{"formula": "Mg2GaAl3O8", "sg": "R3m", "xc": "r2SCAN", "calculated electronic band gap [eV]": 4.29}
{"formula": "Ga3CuNiIr", "sg": "P4mm, tetragonal", "xc": "PBEsol", "calculated electronic band gap [eV]": 0.00}
{"formula": "(001)-oriented Co5MoTi6 surface", "sg": "Immm, orthorhombic", "case": "18.8-Å-thick slab", "xc": "BEEF-vdW", "calculated electronic band gap [eV]": 0.00}
{"formula": "(100)-oriented BiZnBaSb surface", "sg": "I4/mmm, tetragonal", "case": "6.8-Å-thick slab", "xc": "HSE06", "calculated electronic band gap [eV]": 0.00}